compound & space group & case & functional & remark & result \\
\hline
chalcopyrite InAlAs$_2$ & I$\bar{4}$2d & iron substituting for indium & HSE06 & - & transition level above valence band (0/-1) 0.59 eV; transition level below conduction band (0/-1) 1.05 eV \\
BaZnAsF & P4/nmm & oxygen substituting for arsenic & HSE06 & - & transition level above valence band (+1/0) 0.99 eV; transition level below conduction band (+1/0) 0.01 eV \\
wolframite-type InNbO$_4$ & - & indium-on-niobium antisite defect & HSE06 & - & transition level above valence band (0/-1) 1.19 eV; transition level below conduction band (0/-1) 3.69 eV; transition level above valence band (-1/-2) 1.40 eV; transition level below conduction band (-1/-2) 3.47 eV \\
Ag$_2$Al$_2$TeSe$_3$ & C2 & vacancy on the selenium sublattice, site 4c at 0.25 0.27 0.71 & DD-RSH-CAM & - & transition level above valence band (+2/0) 0.94 eV; transition level below conduction band (+2/0) 1.77 eV; transition level above valence band (0/-1) 2.11 eV; transition level below conduction band (0/-1) 0.60 eV \\
CdBeTe$_2$ & I$\bar{4}$2d & beryllium self-interstitial & DD-RSH-CAM & further charges may be stable & transition level above valence band (+2/0) 1.68 eV; transition level below conduction band (+2/0) 1.33 eV; transition level above valence band (0/-1) 2.44 eV; transition level below conduction band (0/-1) 0.57 eV; transition level above valence band (-1/-2) 2.73 eV; transition level below conduction band (-1/-2) 0.28 eV \\
C$_{14}$H$_{11}$LiO$_4$ & P$\bar{1}$ & vacancy on the carbon sublattice, site 2i at 0.01 0.29 0.78 & DD-RSH-CAM & further charges may be stable & transition level above valence band (+1/0) 0.79 eV; transition level below conduction band (+1/0) 5.35 eV \\
SiC & P3m1 & vacancy on the carbon sublattice, site 1c at 2/3 1/3 0.95 & HSE06 & - & transition level above valence band (+2/+1) 1.59 eV; transition level below conduction band (+2/+1) 1.04 eV; transition level above valence band (+1/0) 1.70 eV; transition level below conduction band (+1/0) 0.93 eV \\
Ta$_2$Pt$_3$Se$_8$ & Pbam & vanadium substituting for tantalum & r²SCAN with HSE06 band edges & - & transition level above valence band (0/-1) 1.01 eV; transition level below conduction band (0/-1) 0.16 eV \\
BiB$_2$O$_4$F & P3$_2$ & beryllium substituting for boron, site 3a at 0.02 0.4 0.45 & DD-RSH-CAM & further charges may be stable & transition level above valence band (0/-1) 1.95 eV; transition level below conduction band (0/-1) 5.45 eV \\
BaGe2As2 & P42mc & O on As's site & HSE06 & further charges may be stable & transition level above valence band (+1/-1) 0.60 eV; transition level below conduction band (+1/-1) 0.10 eV \\
Ba5Pt2O9 & P321 & K on Ba's site, site 2d at 1/3 2/3 0.25 & HSE06 & further charges may be stable & transition level above valence band (0/-1) 0.62 eV; transition level below conduction band (0/-1) 3.06 eV \\
Li2MgSi & P-43m & Al on Mg's site, site 3c at 0 0.5 0.5 & DD-RSH-CAM & - & transition level above valence band (+1/0) 0.43 eV; transition level below conduction band (+1/0) 0.02 eV \\